Computed values

* BaCoAl₆ (P4/mmm): r2SCAN calculated Eg 0.00 eV
* In₂Se (Pnnm): r2SCAN+rVV10 partial DOS of In 5s states at EF per eV and In atom 0.14, partial DOS of In 5p states at EF per eV and In atom 0.23, partial DOS of Se 4p states at EF per eV and Se atom 0.19
* Pr₂Nd₂NCl₅ (C2/m): HSE06 (remark: 4f levels left out) calculated Eg 0.00 eV
* ThPtGa (P-62m): r2SCAN partial DOS of Th 6d states at EF per eV and Th atom 0.48, partial DOS of Th 5f states at EF per eV and Th atom 0.14, partial DOS of Pt 5d states at EF per eV and Pt atom 0.084, partial DOS of Ga 4s states at EF per eV and Ga atom 0.015, partial DOS of Ga 4p states at EF per eV and Ga atom 0.20
* C₁₂H₁₆CuN₂O₈ (P-1): HSE06 calculated Eg (direct) 4.45 eV
* Ni₃Sb₂Te₂ (C2/m): r2SCAN imaginary dielectric function ε2 (interband only) at 3 eV 13, imaginary dielectric function ε2 (interband only) at 5 eV 7.4
* Sr₂In₂Al (C2/m): r2SCAN Vzz at the Al nucleus 0.74 ×10²¹ V/m², η of the EFG at Al 0.17, abs(CQ) for Al 2.61 MHz, Al NQR frequency ν_NQR (highest line) 0.779 MHz
* V₂P₂O₇ (C2/m): r2SCAN+U effective electron mass at 5° to the [10−1] direction 0.44 m₀, electron effective mass along b 0.72 m₀, electron mass 26° off the ab-plane normal 0.85 m₀
* Y4Ag2GaAl (R-3m): r2SCAN second-order elastic constant C11 120 GPa, second-order elastic constant C12 51.5 GPa, second-order elastic constant C13 43.7 GPa, second-order elastic constant C33 125 GPa, second-order elastic constant C44 31.8 GPa, second-order elastic constant C14 -5.3 GPa
* RbNaTl₂Cl₄ (P2/m): r2SCAN+rVV10 calculated Eg (direct) 3.55 eV, calculated Eg^SOC 3.11 eV
* La2Ir2O7 (Fd-3m): HSE06 calculated Eg (direct) 0.72 eV
* Cu5Zn7 (C2/m): r2SCAN L* 83, a* value 8, b* 2, chroma C* 8
* KCrV₂O₇ (P2/c): r2SCAN+U effective DOS Nv (T = 300 K) 1.4e+21 per cm³, spacing between the uppermost valence band and the next one of like spin 0.00 eV, absolute energy difference between the majority- and minority-spin VBMs 1.10 eV
* ScSb₃Te₆ (R-3m): r2SCAN+rVV10 band-gap shift per unit pressure -93.8 meV/GPa, calculated volumetric deformation potential of the energy gap 2.59 eV, calculated logarithmic volume derivative of the minimum direct bandgap 4.59 eV, bulk modulus −V(∂P/∂V) 27.6 GPa
* BaMg₃Au₂ (P6/mmm): r2SCAN L* 89, a* value 0.00, b* 5, chroma C* 5
* La₃SeS₂ (P-3m1): r2SCAN+rVV10 ρλ figure of merit along the worst transport axis 15.1 ×10⁻¹⁶ Ω m²
* BaMg3Ag (P21/m): r2SCAN average Ba Bader charge 1.04 e, average Mg Bader charge 0.40 e, average Ag Bader charge -2.24 e
* Cu2GeTeSe2 (Imm2): r2SCAN wavelength of the reflectance dip 660 nm, reflectance R(λ_dip) 29 %
* RbLiSnSb2 (I-4m2): r2SCAN+rVV10 mean Bader basin volume V_Bader of Rb 29.4 Å3, mean Bader basin volume V_Bader of Li 3.9 Å3, mean Bader basin volume V_Bader of Sn 30.6 Å3, mean Bader basin volume V_Bader of Sb 46.5 Å3
* Pd₂AuSn₂ (P-3m1): r2SCAN Sn 5p orbital occupancy per atom 2.5, DOS-weighted average of E − EF over occupied Sn 5p states -3.58 eV
* V₄FeRu₃ (Pmmm): r2SCAN absorption cross section per particle volume (C_abs/V) for a small sphere immersed in water, 400 to 700 nm 7.2 μm²/μm³, absorption cross section per particle volume (C_abs/V) for a small sphere immersed in water, 700 to 1350 nm 4.0 μm²/μm³
* HoMn₆Sn₆ (P6/mmm): r2SCAN partial DOS of Ho 5d states at EF per eV and Ho atom 0.56, partial DOS of Mn 3d states at EF per eV and Mn atom 0.66, partial DOS of Sn 5s states at EF per eV and Sn atom 0.024, partial DOS of Sn 5p states at EF per eV and Sn atom 0.26
* Co₅Ir₂ (C2/m): r2SCAN second-order elastic constant C11 364 GPa, second-order elastic constant C12 190 GPa, second-order elastic constant C13 131 GPa, second-order elastic constant C22 301 GPa, second-order elastic constant C23 181 GPa, second-order elastic constant C33 363 GPa
* IrZnIn (Pmmm): r2SCAN mean Bader basin volume V_Bader of Ir 22.1 Å3, mean Bader basin volume V_Bader of Zn 14.9 Å3, mean Bader basin volume V_Bader of In 20.0 Å3